{"compound": "Al4N3P", "space_group": "P3m1", "method": "GGA-PBEsol", "cell parameter a [Å]": 3.266, "c lattice constant [Å]": 10.81, "crystal density [g/cm^3]": 3.009, "average nearest-neighbour interatomic distance [Å]": 1.948}
{"compound": "2H-tantalum(IV) sulfide", "system": "at a pressure of 6 GPa", "method": "r²SCAN+D3(BJ)-ATM", "DOS within ~0.2 eV of EF [states/eV per atom]": 0.717}